At the GGA-PBEsol level, the (110) surface of Mg3AuAg2 (space group P4/mmm) (9.3 Å film) shows a γ_surf of 0.9 J/m^2.
According to r²SCAN, Sn6Te4Se (space group C2, no. 5) (remark: doubtful: the cell and its end members may not have kept one structure) has a ΔE_mix vs. C2/m Sn6Se5 and C2/m Sn6Te5 of -1.020 meV atom⁻¹.
At the r²SCAN level, BiFeSbF8 (space group Cm, no. 8) shows a maximum local spin moment of 3.555 μB and a ΔE_mix vs. C2/m FeBi2F8 and C2/m FeSb2F8 of 11.50 meV atom⁻¹.
According to r²SCAN+SOC, the (101) surface of Sc5PtAu4 (space group P4/mmm) (13.2 Å film) has a DOS near EF (about ±0.2 eV) of 0.610 states/eV per atom.
According to GGA-PBEsol, the (11-20) surface of FeCo3Ni2 (space group P3m1) (7.4 Å film) has a net magnetization of 1.5 Bohr magnetons per atom.
At the HSE level, the (110) face of Al3Ti2 (space group P4/m, no. 83) (13.3 Å slab) (remark: doubtful: it includes the strain energy of another functional's geometry) shows a γ_surf of 2.4 J/m^2.
At the HSE level, the neutral point defect V(Cr) in CrAsSe (space group Pca2_1, no. 29) (cell size N_atoms = 24) shows a calculated largest energy gap near the Fermi level of 0.638 eV, a calculated occupied-unoccupied gap of 0.638 eV, a total spin moment ms of the cell of 18 μB and a maximum local spin moment of 3.222 μB.
According to optPBE-vdW, a neutral Ru-on-Y antisite in LaYRu4 (space group F-43m) (24-atom cell) has a DOS near EF (about ±0.4 eV) of 1.454 states/eV per atom.
At the MS2 level, infinite-layer CuCaO2 shows a DOS near EF (about ±0.4 eV) of 0.171 states/eV per atom.
At the r²SCAN+rVV10 level, the (111) face of ZrRb2Br6 (space group Fm-3m, no. 225) (6.1 Å slab) shows a γ_surf of 0.1 J/m^2.
According to GGA-PBEsol, the (11-20) surface of CoCu2Al (space group R3m) (3.9 Å film) has a net magnetization of 0.4 Bohr magnetons per atom.
At the r²SCAN level, Ba2VO4 (space group Fmmm) shows a net magnetization of 0.1 Bohr magnetons per atom.
At the vdW-DF3-opt1 level, filled beta-Mn-type Ni2Mo3N (remark: doubtful: the average over energy may be far from the value at the Fermi level itself, and can even change the other way) shows a DOS near EF (about ±0.4 eV) of 0.640 states/eV per atom.
According to r²SCAN, Zr4Ti2NbBi (space group Amm2) has a mean interatomic distance between zirconium and its 10 nearest neighbouring atoms of 3.081 Å.
At the optB88-vdW level, the (10-10) face of GaRuMg2 (space group P6_3/mmc, no. 194) (3.7 Å slab) (remark: doubtful: it includes the strain energy of another functional's geometry) shows a γ_surf of 1.2 J/m^2.
According to r²SCAN, Ag4SiGeTe6 (space group Cm, no. 8) has a ΔE_mix vs. Imm2 Ag2GeTe3 and Imm2 Ag2SiTe3 of -1.313 meV atom⁻¹.
At the GGA-PBEsol level, MoW2 (space group C2/m, no. 12) shows a DOS near EF (about ±0.4 eV) of 0.522 states/eV per atom.
According to r²SCAN, the point defect C(N) (site 4 of 7) in Al3Sc4N7 (space group Cm, no. 8) (substituted fraction x = 1/21) has a unit-cell edge length a of 10.13 Å, a b-axis lattice constant of 3.063 Å, a c of 9.223 Å, a mean distance between the dopant and its 6 nearest neighbours of 2.205 Å and a ΔV/V (per-atom volumes) of 0.597 %.
According to GGA-PBEsol, Pt3Zn2O8 (space group C2/m) (remark: doubtful) has a CBM effective mass of 1.06 m_0.
According to GGA-PBEsol, a neutral Pt vacancy (next to 4 Ag and 8 Pt) in HfPt6Ag (space group P4/mmm) (32-atom cell) has a DOS near EF (about ±0.4 eV) of 0.783 states/eV per atom.
At the r²SCAN level, the neutral point defect V(Zn) (site 3 of 3) in Zn5CuHf6 (space group C2/m, no. 12) (24-atom supercell, referenced to the pure elements) shows an energy of formation of 2.0 eV.
According to r²SCAN+D3(BJ)-ATM, AgSn5Sb4 (space group I4/mmm) has a formation energy from the elements of 0.1 eV/atom.
At the GGA-PBEsol level, the (11-20) face of SnFeLa2O6 (space group R-3, no. 148) (8.7 Å slab) (remark: not the ground state) shows a net magnetization of 0.4 Bohr magnetons per atom.
At the SCAN level, the (11-20) face of CdTlSbCl6 (space group P312, no. 149) (3.4 Å slab) shows an E_vac − E_VBM of 6.9 eV.